DFT results

r²SCAN on HSE06 geometries run on monoclinic HfO2 [P21/c], Si on Hf's site next to Si on Hf's site, charge +1, spin 1/2, about C1 symmetry, nucleus: O with 3 Hf at 2.02 to 2.17 Å, 4.8 Å from the atom with the most spin finished: net spin on the atom (in its Voronoi cell) = 0.026 electrons
HSE06 hybrid DFT run on 4H-CSi [P63mc], complex formed by a substitutional vanadium impurity at the Si site and the C vacancy, 4H polytype, charge 0, spin 1/2, on the hexagonal site of C and the hexagonal site of Si, about Cs symmetry, nucleus: Si with 4 C at 1.87 to 1.90 Å, 3.13 Å from the atom with the most spin, mean of 4 alike finished: net spin on the atom (in its Voronoi cell) = 0.006 electrons, net s spin on the atom (in its PAW sphere) = 0.002 electrons, net p spin on the atom (in its PAW sphere) = 0.003 electrons